compound & space group & system & method & vertical position with respect to the bulk-terminated step edge (positive upward) [Å] & lateral position relative to the bulk-terminated step edge (lower-terrace side positive) [Å] & shortest I-Ru interatomic distance [Å] \\
\hline
Ru & #194 & I adatom on the (0001) surface, unreconstructed, with the B step (close-packed, with a triangular microfacet), on the vicinal (01-19) surface with terraces 10.5 Å wide on average, between A and B steps in turn, one I per 8.1 Å of step, with I at the step, in an hcp hollow, bonded to 1 Ru of the step's edge and 2 Ru of the terrace & PBEsol & 2.11 & -1.47 & 2.67 \\